First-principles data

LAK on r²SCAN geometries gives an O atom (bonded to 1 Ga and 3 Zn; 3.53 Å from the defect) at an O vacancy with one H 2.3 Å away (charge -1; as H on metal; the missing O was bonded to 1 Ga and 3 Zn; the metals nearest to the vacant site are Zn at 1.3 Å, Ga at 1.5 Å, Zn at 2.0 Å, Zn at 2.4 Å and Zn at 3.5 Å) in amorphous gallium-zinc oxide (1:5 Ga:Zn) (remark: such values missed their lab check; a learned potential made the glass; metals trap two of the electrons, and in HSE06 such forms are almost never as stable as charge +1) a quadrupole coupling C_Q of ¹⁷O of 1.76 MHz.
HSE06 on r²SCAN geometries gives an O atom (bonded to 1 In and 3 Zn; 3.53 Å from the defect) at an O vacancy (charge 0; the missing O was bonded to 1 In and 3 Zn; nearest metals Zn at 1.6 Å, Zn at 2.1 Å, Zn at 2.3 Å, In at 2.6 Å and Zn at 3.3 Å) in amorphous indium-zinc oxide (1:5 In:Zn) (remark: such values missed their lab check; a learned potential made the glass) a quadrupole coupling C_Q of ¹⁷O of -2.21 MHz.
LAK on r²SCAN geometries gives an O atom (bonded to 3 Ga; 2.98 Å from the defect) at an O vacancy holding one H (charge +1; as H on metal; the missing O was bonded to 3 Ga; nearest metals Ga at 1.8 Å, Ga at 2.0 Å, Ga at 2.1 Å, Ga at 3.1 Å and Ga at 3.6 Å) in amorphous In-Ga oxide (In:Ga = 1:5) (remark: such values missed their lab check; a learned potential made the glass) a quadrupole coupling C_Q of ¹⁷O of 4.97 MHz.
LAK on r²SCAN geometries predicts that an O atom (bonded to 3 In; 3.15 Å from the defect) at an O vacancy (charge +2; the missing O was bonded to 4 In; nearest metals In at 2.0 Å, In at 2.6 Å, In at 2.6 Å, In at 2.7 Å and In at 3.6 Å) in amorphous indium gallium zinc oxide with an atomic ratio of In:Ga:Zn = 4:1:1 (remark: such values missed their lab check; a learned potential made the glass; includes a lasting rearrangement of the glass) has a quadrupole coupling C_Q of ¹⁷O of 4.76 MHz.
LAK on r²SCAN geometries predicts that an O atom (bonded to 1 In, 1 Ga and 1 Zn at 1.83 to 2.10 Å) in amorphous indium gallium zinc oxide with an atomic ratio of In:Ga:Zn = 2:3:1 (quenched sample no. 5, free of defects) (remark: such values missed their lab check; a learned potential made the glass) has a quadrupole coupling C_Q of ¹⁷O of 4.35 MHz.
LAK on r²SCAN geometries predicts that an O atom (bonded to 1 In, 1 Ga and 2 Zn; 2.75 Å from the defect) at interstitial H (charge -1; as H on metal; nearest metals Zn at 1.7 Å, Zn at 1.8 Å, Ga at 3.1 Å, Zn at 3.1 Å and Ga at 3.2 Å) in amorphous In-Ga-Zn oxide (In:Ga:Zn = 3:2:1) (remark: such values missed their lab check; a learned potential made the glass; usually not the lowest form at this charge) has a quadrupole coupling C_Q of ¹⁷O of -2.99 MHz.
LAK on r²SCAN geometries gives an O atom (bonded to 3 Ga at 1.85 to 1.90 Å) in amorphous form of Ga₂O₃ (quenched sample no. 5, free of defects) (remark: such values missed their lab check; a learned potential made the glass) a quadrupole coupling C_Q of ¹⁷O of 5.84 MHz.
HSE06 on r²SCAN geometries predicts that an O atom (bonded to 2 Ga and 2 Zn; 3.41 Å from the defect) at interstitial H (charge +1; as a hydroxyl; nearest metals Ga at 2.4 Å, Ga at 2.4 Å, Zn at 2.4 Å, Ga at 2.8 Å and Zn at 3.1 Å) in amorphous In-Ga-Zn oxide (In:Ga:Zn = 1:4:1) (remark: such values missed their lab check; a learned potential made the glass) has a quadrupole coupling C_Q of ¹⁷O of 4.33 MHz.
r2SCAN predicts that an O atom (bonded to 2 Ga and 1 Zn; 3.50 Å from the defect) at an O vacancy holding one H (charge -1; as H on metal; the missing O was bonded to 1 In, 1 Ga and 1 Zn; nearest metals Zn at 1.7 Å, Ga at 1.9 Å, In at 2.6 Å, Ga at 3.0 Å and Ga at 3.4 Å) in amorphous indium gallium zinc oxide with an atomic ratio of In:Ga:Zn = 1:2:1 (remark: such values missed their lab check; a learned potential made the glass; it may ionize in a larger cell; metals trap two of the electrons, and in HSE06 such forms are almost never as stable as charge +1) has a quadrupole coupling C_Q of ¹⁷O of 5.11 MHz and a field-gradient asymmetry η of 0.56.
LAK on r²SCAN geometries gives an O atom (bonded to 2 Ga and 1 Zn at 1.83 to 1.98 Å) in amorphous gallium-zinc oxide (2:1 Ga:Zn) (quenched sample no. 3, free of defects) (remark: such values missed their lab check; a learned potential made the glass) a quadrupole coupling C_Q of ¹⁷O of 5.58 MHz.
HSE06 on r²SCAN geometries predicts that an O atom (bonded to 4 Zn; 3.46 Å from the defect) at an O vacancy (charge +2; the missing O was bonded to 3 Zn; nearest metals Zn at 2.1 Å, Zn at 2.7 Å, Zn at 2.7 Å, Ga at 3.2 Å and Zn at 3.3 Å) in amorphous gallium-zinc oxide (1:2 Ga:Zn) (remark: such values missed their lab check; a learned potential made the glass; includes a lasting rearrangement of the glass) has a quadrupole coupling C_Q of ¹⁷O of 5.94 MHz.
LAK on r²SCAN geometries predicts that an O atom (bonded to 1 In and 3 Zn; 2.97 Å from the defect) at an O vacancy holding one H (charge +1; as H on metal; the missing O was bonded to 2 In and 2 Zn; nearest metals Zn at 1.9 Å, In at 2.3 Å, Zn at 2.6 Å, In at 2.7 Å and Zn at 3.1 Å) in amorphous In-Zn oxide (In:Zn = 1:2) (remark: such values missed their lab check; a learned potential made the glass; the sign means little, as η is near 1) has a quadrupole coupling C_Q of ¹⁷O of 1.99 MHz.
LAK on r²SCAN geometries gives an O atom (bonded to 1 In and 3 Zn; 3.27 Å from the defect) at an O vacancy holding one H (charge -1; as H on metal; the missing O was bonded to 1 In and 3 Zn; nearest metals In at 1.6 Å, Zn at 2.0 Å, Zn at 2.0 Å, Zn at 2.2 Å and Zn at 3.1 Å) in amorphous In-Ga-Zn oxide (In:Ga:Zn = 2:1:3) (remark: such values missed their lab check; a learned potential made the glass; it may ionize in a larger cell; metals trap two of the electrons, and in HSE06 such forms are almost never as stable as charge +1) a quadrupole coupling C_Q of ¹⁷O of 2.80 MHz.
r2SCAN predicts that an O atom (bonded to 1 In, 1 Ga and 2 Zn; 3.70 Å from the defect) at an O vacancy with one H 4.0 Å away (charge -1; as H on metal; the missing O was bonded to 1 In, 1 Ga and 1 Zn; the metals nearest to the vacant site are Ga at 1.4 Å, In at 1.7 Å, Zn at 2.2 Å, Zn at 3.3 Å and In at 3.5 Å) in amorphous InGaZnO4 (remark: such values missed their lab check; a learned potential made the glass; metals trap two of the electrons, and in HSE06 such forms are almost never as stable as charge +1) has a quadrupole coupling C_Q of ¹⁷O of -2.34 MHz and a field-gradient asymmetry η of 0.74.
r2SCAN gives an O atom (bonded to 3 In and 1 Zn; to 2 In and 1 Zn without the defect; 1.91 Å from the defect) at an O vacancy with one H 3.6 Å away (charge -1; as H on metal; the missing O was bonded to 2 In and 1 Zn; the metals nearest to the vacant site are In at 1.6 Å, In at 2.1 Å, In at 2.2 Å, Zn at 2.6 Å and Zn at 3.1 Å) in amorphous indium gallium zinc oxide with an atomic ratio of In:Ga:Zn = 3:1:1 (remark: such values missed their lab check; a learned potential made the glass; it may ionize in a larger cell; metals trap two of the electrons, and in HSE06 such forms are almost never as stable as charge +1) a quadrupole coupling C_Q of ¹⁷O of 3.70 MHz and a field-gradient asymmetry η of 0.48.
r2SCAN predicts that an O atom (bonded to 1 In, 1 Ga and 2 Zn; 3.44 Å from the defect) at interstitial H (charge +1; as a hydroxyl; nearest metals Zn at 2.5 Å, Zn at 2.5 Å, In at 2.7 Å, In at 2.7 Å and In at 2.7 Å) in amorphous indium gallium zinc oxide with an atomic ratio of In:Ga:Zn = 1:1:2 (remark: such values missed their lab check; a learned potential made the glass; includes a lasting rearrangement of the glass) has a quadrupole coupling C_Q of ¹⁷O of 3.71 MHz and a field-gradient asymmetry η of 0.55.
r2SCAN gives an O atom (bonded to 3 In and 1 Ga; 3.95 Å from the defect) at interstitial H (charge +1; as a hydroxyl; nearest metals Zn at 2.5 Å, In at 2.8 Å, In at 2.9 Å, In at 3.0 Å and In at 3.0 Å) in amorphous indium gallium zinc oxide with an atomic ratio of In:Ga:Zn = 10:1:1 (remark: such values missed their lab check; a learned potential made the glass; the structure isn't a minimum in HSE06; includes a lasting rearrangement of the glass) a quadrupole coupling C_Q of ¹⁷O of -2.50 MHz and a field-gradient asymmetry η of 0.67.
HSE06 on r²SCAN geometries predicts that an O atom (bonded to 2 In and 1 Ga; 2.95 Å from the defect) at an O vacancy holding one H (charge +1; as H on metal; the missing O was bonded to 3 Ga; nearest metals Ga at 1.7 Å, Ga at 2.0 Å, Ga at 2.3 Å, Ga at 3.3 Å and In at 3.5 Å) in amorphous indium-gallium oxide (1:1 In:Ga) (remark: such values missed their lab check; a learned potential made the glass) has a quadrupole coupling C_Q of ¹⁷O of 6.90 MHz.
HSE06 on r²SCAN geometries predicts that an O atom (bonded to 1 In and 2 Ga; 3.31 Å from the defect) at an O vacancy (charge +2; the missing O was bonded to 1 In and 2 Ga; nearest metals In at 2.1 Å, Ga at 2.2 Å, Ga at 2.4 Å, Ga at 3.0 Å and Ga at 3.7 Å) in amorphous indium-gallium oxide (1:2 In:Ga) (remark: such values missed their lab check; a learned potential made the glass; includes a lasting rearrangement of the glass) has a quadrupole coupling C_Q of ¹⁷O of 4.82 MHz.
r²SCAN with semicore states gives an O atom (bonded to 4 In at 2.11 to 2.30 Å) in amorphous In-Zn oxide (In:Zn = 2:1) (defect-free, quenched sample 3) (remark: such values missed their lab check; a learned potential made the glass) a quadrupole coupling C_Q of ¹⁷O of 1.92 MHz.
r²SCAN with semicore states gives an O atom (bonded to 4 In at 2.17 to 2.22 Å) in amorphous In-Zn oxide (In:Zn = 5:1) (defect-free, quenched sample 6) (remark: such values missed their lab check; a learned potential made the glass) a quadrupole coupling C_Q of ¹⁷O of -1.51 MHz.
LAK on r²SCAN geometries predicts that an O atom (bonded to 4 Zn; 2.83 Å from the defect) at an O vacancy (charge +2; the missing O was bonded to 2 Ga and 2 Zn; nearest metals Ga at 1.9 Å, Zn at 2.2 Å, Zn at 2.3 Å, Ga at 3.3 Å and Zn at 3.6 Å) in amorphous gallium-zinc oxide (1:1 Ga:Zn) (remark: such values missed their lab check; a learned potential made the glass; includes a lasting rearrangement of the glass) has a quadrupole coupling C_Q of ¹⁷O of 3.61 MHz.
LAK on r²SCAN geometries predicts that an O atom (neighbours Ga at 1.93 Å (which has 6 O), Ga at 2.02 Å (5 O), In at 2.22 Å (6 O), In at 2.23 Å (6 O); 3.0 Å from the defect) at an O vacancy (charge +2; the missing O was bonded to 2 In and 1 Ga; nearest metals Ga at 2.0 Å, In at 2.2 Å, In at 2.6 Å, In at 3.0 Å and Ga at 3.4 Å) in amorphous indium-gallium oxide (2:1 In:Ga) (remark: such values missed their lab check; a learned potential made the glass; the sign means little, as η is near 1) has a quadrupole coupling C_Q of ¹⁷O of 2.07 MHz and a field-gradient asymmetry η of 0.93.
LAK on r²SCAN geometries gives an O atom (bonded to 1 In and 3 Zn; 3.19 Å from the defect) at interstitial H (charge -1; as H on metal; nearest metals Zn at 1.6 Å, In at 2.0 Å, In at 3.3 Å, In at 3.3 Å and Zn at 3.4 Å) in amorphous indium gallium zinc oxide with an atomic ratio of In:Ga:Zn = 5:1:6 (remark: such values missed their lab check; a learned potential made the glass; usually not the lowest form at this charge; the sign means little, as η is near 1) a quadrupole coupling C_Q of ¹⁷O of -1.78 MHz.
r²SCAN with semicore states predicts that an O atom (bonded to 2 Ga and 1 Zn at 1.84 to 1.97 Å) in amorphous In-Ga-Zn oxide (In:Ga:Zn = 1:3:6) (defect-free, quenched sample 7) (remark: such values missed their lab check; a learned potential made the glass) has a quadrupole coupling C_Q of ¹⁷O of 5.33 MHz.
HSE06 on r²SCAN geometries gives an O atom (bonded to 2 In, 1 Ga and 1 Zn; 2.86 Å from the defect) at an O vacancy holding one H (charge +1; as H on metal; the missing O was bonded to 2 Ga and 1 Zn; nearest metals Ga at 1.7 Å, Zn at 2.1 Å, Ga at 2.8 Å, Zn at 2.9 Å and In at 3.4 Å) in amorphous indium gallium zinc oxide with an atomic ratio of In:Ga:Zn = 2:1:2 (remark: such values missed their lab check; a learned potential made the glass; includes a lasting rearrangement of the glass) a quadrupole coupling C_Q of ¹⁷O of 3.10 MHz.
LAK on r²SCAN geometries gives an O atom (bonded to 2 Ga and 1 Zn; to 2 Ga and 2 Zn without the defect; 2.90 Å from the defect) at an O vacancy (charge +2; the missing O was bonded to 2 Ga and 1 Zn; nearest metals Ga at 1.9 Å, Zn at 2.6 Å, Ga at 2.6 Å, Ga at 3.3 Å and Zn at 3.4 Å) in amorphous indium gallium zinc oxide with an atomic ratio of In:Ga:Zn = 1:3:2 (remark: such values missed their lab check; a learned potential made the glass) a quadrupole coupling C_Q of ¹⁷O of 4.89 MHz.
HSE06 on r²SCAN geometries gives an O atom (bonded to 1 In and 3 Zn; 2.84 Å from the defect) at an O vacancy (charge +2; the missing O was bonded to 2 In and 2 Zn; nearest metals In at 2.4 Å, In at 2.5 Å, Zn at 2.5 Å, Zn at 2.9 Å and Zn at 2.9 Å) in amorphous In-Zn oxide (In:Zn = 1:3) (remark: such values missed their lab check; a learned potential made the glass; the sign means little, as η is near 1) a quadrupole coupling C_Q of ¹⁷O of -3.28 MHz.
r2SCAN predicts that an O atom (bonded to 4 In; to 3 In without the defect; 3.02 Å from the defect) at interstitial H (charge -1; as a hydroxyl; nearest metals In at 2.6 Å, In at 2.7 Å, In at 2.8 Å, In at 2.8 Å and In at 2.9 Å) in amorphous form of In₂O₃ (remark: such values missed their lab check; a learned potential made the glass; metals trap two of the electrons, and in HSE06 such forms are almost never as stable as charge +1; includes a lasting rearrangement of the glass) has a quadrupole coupling C_Q of ¹⁷O of 1.25 MHz and a field-gradient asymmetry η of 0.75.
r²SCAN with semicore states gives an O atom (bonded to 2 Ga and 1 Zn at 1.84 to 1.92 Å) in amorphous gallium-zinc oxide (5:1 Ga:Zn) (quenched sample no. 7, free of defects) (remark: such values missed their lab check; a learned potential made the glass) a quadrupole coupling C_Q of ¹⁷O of 6.51 MHz.
LAK on r²SCAN geometries gives an O atom (bonded to 1 In and 3 Zn; 2.90 Å from the defect) at an O vacancy (charge +2; the missing O was bonded to 1 In and 2 Zn; nearest metals Zn at 2.0 Å, In at 2.1 Å, Zn at 2.4 Å, Zn at 3.4 Å and Zn at 3.4 Å) in amorphous indium-zinc oxide (1:1 In:Zn) (remark: such values missed their lab check; a learned potential made the glass; includes a lasting rearrangement of the glass) a quadrupole coupling C_Q of ¹⁷O of -1.84 MHz.
LAK on r²SCAN geometries gives an O atom (bonded to 1 Ga and 3 Zn at 1.79 to 2.43 Å) in amorphous indium gallium zinc oxide with an atomic ratio of In:Ga:Zn = 1:1:4 (quenched sample no. 5, free of defects) (remark: such values missed their lab check; a learned potential made the glass) a quadrupole coupling C_Q of ¹⁷O of 3.47 MHz.